Simulation summary

With revPBE0, we obtain for a Cs-for-K substitution in KH<sub>4</sub>F<sub>5</sub> (space group I4<sub>1</sub>/a, no. 88) (1-in-4 replacement) a calculated widest gap in the density of states around E<sub>F</sub> of 10.46 eV and a calculated energy gap between occupied and unoccupied states of 10.46 eV.
Calculations on Hg substituting for Cd in Mg3CdS4 (space group P-43m) (1 in 8) with hybrid DFT (HSE06) yield a calculated widest gap in the density of states around E<sub>F</sub> of 3.661 eV and a calculated energy gap between occupied and unoccupied states of 3.661 eV.
Calculations on Sn<sub>3</sub>ZrS<sub>6</sub>Se<sub>2</sub> (space group P3m1, no. 156) with HSE06+D3(BJ) yield a calculated widest gap in the density of states around E<sub>F</sub> of 1.103 eV and a calculated energy gap between occupied and unoccupied states of 1.103 eV.
With DFT (r2SCAN), we obtain for Ge<sub>11</sub>Si (space group P-4m2, no. 115) a calculated widest gap in the density of states around E<sub>F</sub> of 0.476 eV and a calculated energy gap between occupied and unoccupied states of 0.476 eV.